fluorite calcium difluoride, rhodium incorporated on the calcium sublattice by HSE06 (remark: less sure for a partly filled d or f shell; the host's gap may be too narrow) → charge-state transition level (2+/1+) referenced to the VBM 1.88 eV, charge-state transition level (2+/1+) under the CBM 7.56 eV, charge-state transition level (1+/0) referenced to the VBM 3.44 eV, donor ionization energy (1+/0) 6.00 eV, acceptor ionization energy (0/1-) 6.22 eV, charge-state transition level (0/1-) under the CBM 3.22 eV
second transition state in the aqueous cleavage of the In-O bond of [In(OH)3-OSi(OH)3]⁻ (a cluster model of a silicate of In) by HCl, 3 further explicit waters, etchant at 1 mol/L, its parts already together, a path on which the metal first binds the new group; at this point: 2 H transfers by ωB97M-V/SMD//B3LYP-D4 → Wiberg bond index of the In–O bond to the leaving group 0.24
gaseous InCl2(NSi2H6), name: dichloro(disilylamido)indium by G0W0@ωB97X-D3(BJ)//ωB97X-D3(BJ) (remark: not checked against measurements) → IE of occupied level 14, numbered from the top with degenerate levels merged 24.2 eV, IE of occupied level 15, numbered from the top with degenerate levels merged 24.5 eV, IE of occupied level 16, numbered from the top with degenerate levels merged 25.0 eV, IE of occupied level 17, numbered from the top with degenerate levels merged 26.1 eV, IE of occupied level 18, numbered from the top with degenerate levels merged 26.4 eV, IE of occupied level 19, numbered from the top with degenerate levels merged 26.8 eV
amorphous SiO2 with 4.1 OH per nm², band of the bend of CH bonded to two C and Ru (mixed with the C-C stretch of CH bonded to two C and Ru; the 3rd highest in wavenumber of 4 such; 2 modes per cell) at the reacting site before the step O-H* + O-Ru(C5H5)* → (O)2Ru* + CpH (earlier: RuCp2 binds at O-H and loses Cp as CpH), 1.5 nm² cell by PBEsol (remark: not checked against measurements; one small patch, and a learned potential made the glass) → integrated IR absorption intensity per cell, polarised along the surface normal 8.0 km/mol